According to MACE-MPA-0 (machine-learned potential), GaAl5As4Sb2 [P3m1] has a lowest optical phonon frequency at Γ (imaginary shown as negative) of 36.43 cm⁻¹.
At the DFT (PBEsol) level, ScPt2Cd [P4/mmm] shows a lowest optical phonon frequency at Γ (imaginary shown as negative) of 99.60 cm⁻¹.
According to SevenNet-l3i5 (machine-learned potential), TaMnRh6 [P4/mmm] has a lowest optical phonon frequency at Γ (imaginary shown as negative) of 50.12 cm⁻¹.
At the DFT (PBEsol) level, LiZr4TiGe4 [P4/m] shows a lowest optical phonon frequency at Γ (imaginary shown as negative) of 107.7 cm⁻¹.
At the PET-OMat-S (machine-learned potential) level, Mg2Pt2Ga3 [C2/m] shows a lowest optical phonon frequency at Γ (imaginary shown as negative) of 67.77 cm⁻¹.
According to DFT (PBEsol), ordered ScSi1.25Ge0.75 [Cm] has a lowest optical phonon frequency at Γ (imaginary shown as negative) of 107.1 cm⁻¹.
At the PET-OMat-S (machine-learned potential) level, Ni5AgP [P4/mmm] shows a lowest optical phonon frequency at Γ (imaginary shown as negative) of 118.0 cm⁻¹.
At the PET-OMat-S (machine-learned potential) level, ZrTl2Ga [I4/mmm] shows a lowest optical phonon frequency at Γ (imaginary shown as negative) of 47.57 cm⁻¹.
According to PET-OMat-S (machine-learned potential), Lu3NiGa2In3 [P-62m] has a lowest optical phonon frequency at Γ (imaginary shown as negative) of 81.83 cm⁻¹.
At the PET-MAD-S 1.6 (machine-learned potential) level, SrCd2N2 [P-3m1] shows a lowest optical phonon frequency at Γ (imaginary shown as negative) of 98.29 cm⁻¹.
At the PET-MAD-S 1.6 (machine-learned potential) level, Ir2CdGa [Fm-3m] shows a lowest optical phonon frequency at Γ (imaginary shown as negative) of 113.2 cm⁻¹.
At the DFT (PBEsol) level, CdSiCl6 [R-3] shows a lowest optical phonon frequency at Γ (imaginary shown as negative) of 69.27 cm⁻¹.
At the PET-OMAD-S (machine-learned potential) level, Ge3Si2C [Cm] shows a lowest optical phonon frequency at Γ (imaginary shown as negative) of 86.85 cm⁻¹.
At the MACE-MPA-0 (machine-learned potential) level, SrGa2 (strontium digallide) [P6/mmm] (+1.5% uniaxial strain along [1-100]) shows a lowest optical phonon frequency at Γ (imaginary shown as negative) of 84.83 cm⁻¹.
At the EAM (force field) level, MoWCoAl6 [P2] shows a lowest optical phonon frequency at Γ (imaginary shown as negative) of -46.02 cm⁻¹.
At the DFT (PBEsol) level, Ti6In2N [P-3m1] shows a lowest optical phonon frequency at Γ (imaginary shown as negative) of 84.51 cm⁻¹.
At the MACE-MPA-0 (machine-learned potential) level, ordered Y2Hf1.5Ti1.5O9 [Cm] shows a lowest optical phonon frequency at Γ (imaginary shown as negative) of -161.0 cm⁻¹.
At the r2SCAN meta-GGA level, Sc5Co4Sn [P4/mmm] (remark: doubtful: it relaxed to a cell whose proportions differ from the given one's by over 8%) shows a lowest optical phonon frequency at Γ (imaginary shown as negative) of 61.54 cm⁻¹.
According to PET-MAD-S 1.6 (machine-learned potential), SrYF5 [C2/c] has a lowest optical phonon frequency at Γ (imaginary shown as negative) of 43.89 cm⁻¹.
At the PET-OMat-S (machine-learned potential) level, Zr2Nb2Si3 [C2/m] shows a lowest optical phonon frequency at Γ (imaginary shown as negative) of 128.9 cm⁻¹.
According to MACE-MPA-0 (machine-learned potential), SmSnO [P4/nmm] has a lowest optical phonon frequency at Γ (imaginary shown as negative) of 33.87 cm⁻¹.
At the DFT (PBEsol) level, LiInO2 [R-3m] shows a lowest optical phonon frequency at Γ (imaginary shown as negative) of -121.1 cm⁻¹, a one-third of the trace of the high-frequency dielectric tensor of 3.731 and a mean long-wavelength refractive index of 1.931.
According to DFT (PBEsol), HfNi4Zn2Ge [P4/mmm] has a lowest optical phonon frequency at Γ (imaginary shown as negative) of 79.68 cm⁻¹.
According to DFT (PBEsol), ZrNbMo2Si2 [Pmn21] has a lowest optical phonon frequency at Γ (imaginary shown as negative) of 125.0 cm⁻¹.
According to MACE-MPA-0 (machine-learned potential), SrLi4Ge3 [P4/mmm] has a lowest optical phonon frequency at Γ (imaginary shown as negative) of 64.56 cm⁻¹.
At the DFT (PBEsol) level, AuCu2Sn4 [C2/m] shows a lowest optical phonon frequency at Γ (imaginary shown as negative) of 55.19 cm⁻¹.
According to PET-MAD-S 1.6 (machine-learned potential), Zr2GeAs3 [P-4m2] has a lowest optical phonon frequency at Γ (imaginary shown as negative) of 79.21 cm⁻¹.
At the PET-MAD-S 1.6 (machine-learned potential) level, ZrTiSi2Se2 [P4mm] shows a lowest optical phonon frequency at Γ (imaginary shown as negative) of 122.3 cm⁻¹.
According to SevenNet-0 (machine-learned potential), Au2HgSiSTe3 [Cm] has a lowest optical phonon frequency at Γ (imaginary shown as negative) of 14.35 cm⁻¹.
At the DFT (PBEsol) level, MoCu2 [I4/mmm] shows a lowest optical phonon frequency at Γ (imaginary shown as negative) of 156.1 cm⁻¹.
At the PET-MAD-S 1.6 (machine-learned potential) level, In4HgS3 [P2/c] shows a lowest optical phonon frequency at Γ (imaginary shown as negative) of 16.80 cm⁻¹.
According to SevenNet-l3i5 (machine-learned potential), EuNiSnGe2 [I4mm] has a lowest optical phonon frequency at Γ (imaginary shown as negative) of 57.65 cm⁻¹.